Calculated properties

When a (100) film of ZrTiAg (about 9 Å thick, with Cu for the outermost Ag) is calculated with r2SCAN, the density of states within about 0.2 eV of the Fermi level is 0.870 states/eV per atom, the spin polarisation near the Fermi level is 9.27 % and the largest spin moment on one atom is 1.437 μB.
We ran LDA on a (100)-oriented surface of Ag1 Cu2 Ni1 [I4/mmm, No. 139] (5.6 Å slab) (remark: doubtful) and found that its density of states within about 0.2 eV of the Fermi level is 0.571 states/eV per atom.
We ran HSE12 on a (101)-oriented surface of As1 Cu1 Zr4 [P4/mcc, No. 124] (6.2 Å slab) and found that its density of states within about 0.2 eV of the Fermi level is 0.635 states/eV per atom.
We ran HSE03 on a (11-20)-oriented surface of C2 Se1 Sn1 Zr4 [P-6m2, No. 187] (8.5 Å slab) and found that its density of states within about 0.2 eV of the Fermi level is 0.420 states/eV per atom.